First-principles data

compound & space group & system & theory & remark & result \\
\hline
RaPo & Fm3̄m, no. 225 & temperature: 600, bands: hse06, carriers: electrons, doping: 19 & r2SCAN's bands fitted to HSE06's (with spin-orbit coupling) & - & band gap used in the calculation (HSE06 with spin-orbit coupling) 1.41 eV \\
Ti₅WO₁₃ & P1̄, no. 2 & - & HSE06 & without LO-TO splitting & maximum zone-center phonon frequency (no LO-TO splitting) 993 cm⁻¹ \\
NaCu7Ti2Se8 & P-4m2 & temperature: 300, bands: hse06, carriers: electrons, doping: 19 & perturbation theory (r2SCAN) & - & ε_∞ used in AMSET 7.8 \\
Ag4CdSn & Amm2 & - & PBEsol & - & mean atomic volume 18.2 Å^3/atom \\
YTcRu & Imma, no. 74 & (101) surface plane & r2SCAN & - & surface energy per unit area 1.92 J/m² \\
Zn₂AuInTe₄ & I4̄2m, no. 121 & temperature: 600, bands: hse06, carriers: holes, doping: 19 & phonons at Γ and the response to a field (r2SCAN) & - & static relative permittivity supplied to AMSET 13.7; effective polar phonon frequency in energy units 18 meV \\
InW₂O₆ & Fm3̄m, no. 225 & - & r2SCAN+rVV10 & - & energy width ΔE of the transparent range above the lowest plasmon resonance 0.00 eV; energy width of the hyperbolic regime 0.00 eV; CIE 1976 a,b chroma 64; color coordinate L* 68; CIELAB red–green component 3; b* component in CIE L*a*b* color space 64 \\
LiTiPtTl & F4̄3m, no. 216 & - & r2SCAN+rVV10 & - & mean atomic volume 16.1 Å^3/atom \\
ZnCoRhO4 & Imma & (101) surface, no spin & r2SCAN & - & surface energy per unit area 1.98 J/m² \\
HfZr2O & Pnna & - & r2SCAN & - & mean atomic volume 17.8 Å^3/atom \\
Ca₅In₂Sb₂P₄ & Pbam, no. 55 & - & r2SCAN & - & incompressibility 51 GPa \\
CaCu₂GeTe₄ & I4̄2m, no. 121 & - & HSE06 & - & net spin moment 0.00 μB per atom \\
HfVO₄ & P2₁/c, no. 14 & - & r2SCAN+U & - & incompressibility 121 GPa \\
KHg₂ & Imma, no. 74 & - & r2SCAN & - & r2SCAN resistivity of a square wire of width 8 nm at 300 K 65.5 micro-ohm cm \\
Ba₇SrBi₄Al₄O₂₄ & P4̄3m, no. 215 & wavelength: 580, thickness: 500, diameter: 5, bias: 0, gap: HSE06, bands: semilocal & HSE06, with r2SCAN's spin-orbit correction & - & calculated photodiode E_g 1.31 eV \\
Zn₂Si₂SbAs₃ & C2, no. 5 & - & strained cells' stresses (r2SCAN) & - & longitudinal elastic constant c_l (input to AMSET) 130 GPa \\